First-principles data

Calculations on amorphous gallium zinc oxide (Ga:Zn = 1:2 in atomic ratio) with interstitial fluorine (at a site where it rests at charge -1 as a fluoride ion, with F bonded to Zn at 2.05 Å, Zn at 2.05 Å, Zn at 2.09 Å, Zn at 2.44 Å, Fermi level at the conduction band minimum, against ½F2) with r2SCAN meta-GGA (remark: a learned potential made the glass; not checked against measurements; one site in one model) yield an energy required to form the defect in charge state -1 of -3.44 eV.